| crystal | symmetry | case | functional | result |
|---|---|---|---|---|
| tetragonal AgFeSb | P4/nmm | - | optB86b-vdW | average DOS within approximately ±0.2 eV of the Fermi level 0.553 states/eV per atom; near-E_F spin polarization -30.61 %; maximum local spin moment 2.495 Bohr magnetons |
| orthorhombic ordered Sr0.5Ca0.5Au | Amm2 | - | GGA-PBEsol | average DOS within approximately ±0.2 eV of the Fermi level 0.576 states/eV per atom; Fermi-surface average of v_F 5.220 10⁵ m/s; G_H 20.20 GPa; Hill Young's modulus E_H 53.17 GPa; free-carrier plasma energy averaged over all directions 4.436 eV; ⟨ρλ⟩ (orientational average) 15.56 10⁻¹⁶ Ω m² |
| orthorhombic TiNbCu4Al2 | Pmm2 | - | LDA | average DOS within approximately ±0.2 eV of the Fermi level 0.764 states/eV per atom |
| tetragonal Si5C3Ge2 | I-4m2 | +1.6% biaxial strain in the (001) plane | optB88-vdW | average DOS within approximately ±0.2 eV of the Fermi level 0.155 states/eV per atom |